{"compound": "wurtzite gallium mononitride", "system": "B_Ga-Mg_Ga pair, charge 0, C1 symmetry, local vibrational mode: the 5th highest of 9, mostly of atoms other than the defect's B, in a phonon gap", "method": "DFT-r2SCAN", "share of the mode's kinetic energy (on an N 1.49 Å from the defect's B)": 0.40, "share of the mode's kinetic energy (on an N 1.55 Å from the defect's B)": 0.36, "share of the mode's kinetic energy (on an N 1.53 Å from the defect's B)": 0.06}